{"compound": "Sb2 Sn1 Zn1", "space_group": "I-42d", "method": "GAM", "E_f [eV per atom]": -0.02}
{"compound": "Ga2 Ge1 O5(010) surface", "space_group": "Cmcm", "system": "9.8 Å thick film", "method": "DFT (PBEsol)", "electron affinity (EA) [eV]": 5.64}
{"compound": "Hf1 Si2 Ta2 Zr1(100) surface", "space_group": "I4mm", "system": "5.7 Å thick film", "method": "BEEF-vdW", "density of electronic states g(E) within roughly 0.2 eV on either side of the Fermi level [states/eV per atom]": 1.138}
{"compound": "Ga1 Si3 Ti2(010) surface", "space_group": "Amm2", "system": "3.6 Å thick film", "method": "rMS-RPBEl", "electron work function [eV]": 4.50}
{"compound": "TaNb2W4Mo", "space_group": "Pmmm", "system": "neutral W-on-Mo antisite, 32-atom cell", "method": "DFT (PBEsol)", "density of electronic states g(E) within roughly 0.4 eV on either side of the Fermi level [states/eV per atom]": 0.518}
{"compound": "Be1 Na1 Sb1", "space_group": "P63/mmc", "system": "germanium at the antimony position, 1-in-8 replacement", "method": "DFT (r2SCAN)", "lattice parameter a [Å]": 4.126, "c lattice constant [Å]": 9.227, "average distance from the dopant site to its 3 nearest neighbors [Å]": 2.261, "volume change per atom [%]": -2.103}
{"compound": "Cu1 Mg4 Zn1(100) surface", "space_group": "I422", "system": "9.8 Å thick film", "method": "PET-MAD-S 1.6 (machine-learned potential)", "surface energy per unit area [J/m²]": 1.09}
{"compound": "LaAg2Sn2", "space_group": "I4/mmm", "system": "(100) surface, 6.8 Å film", "method": "hybrid DFT (HSE06)", "computed band gap [eV]": 0.00}
{"compound": "As1 Ca2 Cu2 P1(11-20) surface", "space_group": "P-6m2", "system": "4.1 Å thick film", "method": "hybrid DFT (HSE06)", "ionisation energy [eV]": 4.23}
{"compound": "Pt5 Ti1", "space_group": "Cmmm", "method": "TM", "density of electronic states g(E) within roughly 0.2 eV on either side of the Fermi level [states/eV per atom]": 0.823}
{"compound": "ε-InSe", "system": "titanium at the indium position (site 2 of 2), 1-in-16 replacement", "method": "r2SCAN+D3(BJ)", "total spin magnetic moment of the cell [μ_B]": 1, "largest local spin magnetic moment μ_spin [μ_B]": 0.821}
{"compound": "B1 C3 Nb8", "space_group": "C2/m", "method": "MACE-MPA-0 (machine-learned potential)", "compression modulus [GPa]": 237}
{"compound": "VSn", "system": "(10-11) film, about 8 Å thick", "method": "DFT (PBEsol)", "lattice parameter a [Å]": 5.396, "lattice parameter b [Å]": 13.09, "mean nearest-neighbour distance [Å]": 2.574, "thickness excluding van der Waals radii [Å]": 6.889}
{"compound": "BiSbSeTe2", "system": "sheet", "method": "DFT (PBEsol)", "remark": "doubtful", "ionisation energy [eV]": 5.14}
{"compound": "Hf1 Pd2 Ti2 Zr1", "space_group": "I4/mmm", "method": "DFT (r2SCAN)", "E_f [eV per atom]": -0.47}
{"compound": "C1 Mg6 Si1 Te2", "space_group": "Fm-3m", "method": "DFT (PBEsol)", "directional harmonic mean hole mass ⟨1/m_h*⟩⁻¹ [mₑ]": 0.233, "arithmetic mean of the Voigt and Reuss shear moduli [GPa]": 34.00, "Young's modulus E in the Hill approximation [GPa]": 85.14, "Γ-point frequency of the computational cell's topmost phonon branch [cm^-1]": 562.8, "Hill-averaged Poisson ratio": 0.252, "longitudinal sound speed in the polycrystalline material [km/s]": 5.419}
{"compound": "In2 Ir2 La1(100) surface", "space_group": "I4/mmm", "system": "4.3 Å thick film", "method": "HSEsol+SOC", "electron work function [eV]": 3.80}
{"compound": "Hg1 S3 Zn2", "space_group": "R3m", "system": "copper at the zinc position (site 1 of 2), 1-in-8 replacement", "method": "TASK", "remark": "doubtful: the moment doesn't fit the electron count, so bands are partly filled on this k-mesh", "total spin magnetic moment of the cell [μ_B]": 0.730, "largest local spin magnetic moment μ_spin [μ_B]": 0.267}
{"compound": "Mo3 Si4 Zr2(010) surface", "space_group": "P21/c", "system": "13.4 Å thick film", "method": "hybrid DFT (HSE06)", "computed band gap [eV]": 0.00}
{"compound": "In1 S6 Ti3", "space_group": "R-3", "system": "scandium at the indium position, 1-in-4 replacement", "method": "hybrid DFT (HSE06)", "remark": "doubtful", "density of electronic states g(E) within roughly 0.4 eV on either side of the Fermi level [states/eV per atom]": 0.320}
{"compound": "Co1 Ru4", "system": "film, in (0001) orientation,, approx. thickness: 11 Å, orientation: {111} (parent cubic basis), substitution: Cu for outermost Ru", "method": "DFT (PBEsol)", "computed band gap [eV]": 0.00}
{"compound": "CoCu3Al4", "space_group": "P4/mmm", "system": "(110) surface, 8.2 Å film", "method": "WC", "magnetization M [Bohr magnetons per atom]": 0.04}
{"compound": "MgSeO4", "space_group": "I-4", "system": "(100) surface, 10.8 Å film", "method": "hybrid DFT (HSE06)", "remark": "doubtful: it includes the strain energy of another functional's geometry", "surface energy per unit area [J/m²]": 0.42}
{"compound": "Ag1 W3(010) surface", "space_group": "Immm", "system": "4.4 Å thick film", "method": "DFT (PBEsol)", "surface energy per unit area [J/m²]": 2.44}
{"compound": "Al1 Cu1 Fe1 Ti1", "space_group": "F-43m", "method": "hybrid DFT (HSE06)", "density of electronic states g(E) within roughly 0.2 eV on either side of the Fermi level [states/eV per atom]": 0.566, "mean Fermi speed [10⁵ m/s]": 4.286}
{"compound": "Co1 Ir2 V1", "space_group": "P4/mmm", "method": "r2SCAN+SOC", "density of electronic states g(E) within roughly 0.4 eV on either side of the Fermi level [states/eV per atom]": 0.632}
{"compound": "Cs1 Te1 Tl1(11-20) surface", "space_group": "P3m1", "system": "12.4 Å thick film", "method": "r2SCAN+SOC", "computed lowest direct band-gap energy E_dir [eV]": 1.194}
{"compound": "Co3 Rh1", "space_group": "R-3m", "method": "MACE-MPA-0 (machine-learned potential)", "E_f [eV per atom]": 0.08}
{"compound": "Ag2PdO2", "space_group": "C2/m", "method": "DFT-LDA", "remark": "doubtful: it includes the strain energy of another functional's geometry", "E_f [eV per atom]": -0.35}
{"compound": "Fe2GeO5", "space_group": "Cmcm", "system": "(001) surface, 14.2 Å film", "method": "DFT (r2SCAN)", "largest local spin magnetic moment μ_spin [μ_B]": 4.001, "density of electronic states g(E) within roughly 0.2 eV on either side of the Fermi level [states/eV per atom]": 0.200, "spin polarization near the Fermi level [%]": -80.36}
{"compound": "Co2 Cr1 Ti1", "space_group": "P4/mmm", "system": "neutral titanium vacancy defect, pure-element reservoirs, 32-atom supercell", "method": "DFT (PBEsol)", "E_form [eV]": 3.49}
{"compound": "MnCo4Ga5", "space_group": "P4/mmm", "system": "(110) surface, 5.9 Å film", "method": "DFT (PBEsol)", "remark": "doubtful", "magnetization M [Bohr magnetons per atom]": 0.41}